r2SCAN+SOC run on Au6Pd2Hf (100) (space group C2/m), film thickness 11.7 Å finished: calculated bandgap = 0.00 eV
WC run on Ag3PtAlGa (space group Pm) (remark: doubtful: it includes the strain energy of another functional's geometry) finished: formation energy per atom = -0.24 eV/atom
r2SCAN+D3(BJ) run on CuFrCl3 (space group C2/c), neutral Cu vacancy (V_Cu), 30-atom cell, chemical potentials of the pure elements finished: formation energy = 2.43 eV
MACE-MPA-0 (machine-learned potential) run on AlGa2LaMg (space group I-4m2) finished: C44 = 48.17 GPa, ν_VRH = 0.237, longitudinal acoustic velocity (polycrystalline average) = 4.968 km/s, transverse acoustic velocity vT in polycrystalline form = 2.915 km/s, Debye temperature ΘD from the average sound velocity = 345.5 K
DFT-LDA run on MgZnS2 (space group Pnma), (010) surface, 9.1 Å film finished: E_vac − E_CBM = 3.92 eV
HSE run on Mg2CaPAs (space group P3m1) finished: unit-cell parameter a = 4.288 Å, lattice constant c = 7.032 Å, ρ_calc = 2.886 g cm⁻³, mean nearest-neighbour distance = 2.689 Å, mean separation ⟨d⟩ between phosphorus and its 4 closest neighbors = 2.598 Å
rev-vdW-DF2 run on GaBSb2 (space group R3m), neutral antisite Ga on the B sublattice (Ga_B), 28-atom cell, chemical potentials of the pure elements (remark: doubtful: it includes the strain energy of another functional's geometry) finished: formation energy = -1.30 eV
AM05 run on AlAu2Zr3 (space group Fd-3m), Mo on the Zr site (Mo_Zr), 1 of 12 replaced (remark: doubtful: it includes the strain energy of another functional's geometry) finished: substitutional energy = 1.43 eV
PBEsol+D3 run on Li2KCs3Sb2 (space group Pm) finished: reciprocal of the direction-averaged inverse hole effective mass = 2.862 m_e
PET-MAD-S 1.6 (machine-learned potential) run on CuCd3Ti8 (space group C2/m) finished: cell volume per atom = 17.4 Å³ per atom
r²SCAN run on Sr2PoS (space group P4/mmm) finished: average electronic part of the relative permittivity = 5.179, direction-averaged n(0) = 2.276, refractive index difference ne − no = -0.037
DFT-LDA run on Ga6PAs5 (100) (space group C2), film thickness 11.9 Å finished: calculated Eg (direct) = 0.939 eV
GGA-PBEsol run on CuNi4Ca2Ge3 (space group P-4m2), neutral Ni vacancy (V_Ni) (site 1 of 3), 30-atom cell, chemical potentials of the pure elements finished: formation energy = 0.97 eV
PBEsol+SOC run on Au4Nb, thin (0001)-oriented layer, ~12 Å thick ({111} of the parent cubic lattice), outermost Au replaced by Hg finished: calculated bandgap = 0.00 eV
HSE run on PtWTa2 (space group Ama2) finished: density of electronic states g(E) within roughly 0.4 eV on either side of the Fermi level = 0.647 states/eV per atom
SevenNet-l3i5 (machine-learned potential) run on WSeO6 (space group R-3) finished: cell volume per atom = 11.4 Å³ per atom
SOGGA11 run on Zr5Se3S (space group Cm) (remark: doubtful: it includes the strain energy of another functional's geometry) finished: mixing energy relative to Zr5Se4 and Zr5S4 in the I4/m structure = 2.013 meV/atom
optB88-vdW run on Cd2SnPbP4 (space group I-4) finished: cell volume per atom = 27.5 Å³ per atom
HSE run on FeNi3P2 (space group C2/c), neutral Ni vacancy (6-fold site), 24-atom cell finished: density of electronic states g(E) within roughly 0.4 eV on either side of the Fermi level = 0.254 states/eV per atom
GGA-PBEsol run on delafossite LaCuO2 (space group R-3m), Ge substituting for Cu, 1 in 8 finished: net spin magnetic moment per cell = 1 μ_B, largest local magnetic moment (spin contribution) = 0.103 μ_B
v2-sregTM run on InTi3N2 (space group P63/mmc), neutral antisite Ti on the In sublattice (Ti_In), 48-atom supercell finished: density of electronic states g(E) within roughly 0.4 eV on either side of the Fermi level = 0.549 states/eV per atom
MACE-MPA-0 (machine-learned potential) run on ZnCu2Sc3 (space group P-3m1), neutral antisite Zn on the Cu sublattice (Zn_Cu) (site 1 of 3), 36-atom cell, chemical potentials of the pure elements finished: formation energy = -0.12 eV
r²SCAN run on La3InO3 (space group C2/m), neutral O vacancy (site 3 of 3), 28-atom cell finished: mean outward relaxation of the nearest neighbours around the defect = 0.129 Å, maximum atomic displacement in the host lattice = 0.187 Å
DFT-LDA run on Sn2PtFeNb2 (space group I-42d) finished: cell volume per atom = 18.3 Å³ per atom
r²SCAN run on Sn2Pb3STe4 (space group R3m) finished: unit-cell parameter a = 4.492 Å, lattice constant c = 55.64 Å, ρ_calc = 7.182 g cm⁻³, mean nearest-neighbour distance = 3.088 Å, shortest nearest-neighbor distance = 2.936 Å
PET-MAD-S 1.6 (machine-learned potential) run on InScYN3 (space group P4/nmm) finished: formation energy per atom = -1.36 eV/atom
HSE run on Al6Ni5Pt (space group Pmmm), neutral antisite Pt on the Al sublattice (Pt_Al) (next to 6 Al and 8 Ni), 24-atom cell, chemical potentials of the pure elements (remark: doubtful: it includes the strain energy of another functional's geometry) finished: formation energy = 0.52 eV
r2SCAN+SOC run on Cu4ZnAl3 (space group Pmma) finished: density of electronic states g(E) within roughly 0.4 eV on either side of the Fermi level = 0.189 states/eV per atom
r2SCAN+rVV10 run on Al2Co5Ti3 (110) (space group P4/mmm), film thickness 8.2 Å (remark: doubtful) finished: work function = 4.52 eV
r²SCAN run on Pd3ScCa2As4 (space group P-4m2), neutral Pd vacancy (V_Pd) (8-fold site), 40-atom supercell finished: density of electronic states g(E) within roughly 0.4 eV on either side of the Fermi level = 0.386 states/eV per atom
GGA-PBEsol run on MgHf2O5 (space group Cmcm), (001) surface, 10.4 Å film finished: calculated bandgap = 3.64 eV
r²SCAN run on Zn3CdSe2Te2 (space group Amm2) finished: unit-cell parameter a = 4.232 Å, lattice constant b = 8.540 Å, lattice constant c = 12.00 Å